{"compound": "Sn3In3Sr2BaH3", "space_group": "R3, No. 146", "method": "RPA@r2SCAN", "energy of mixing from BaInSnH and SrInSnH in the P3m1 structure [meV/atom]": -0.690}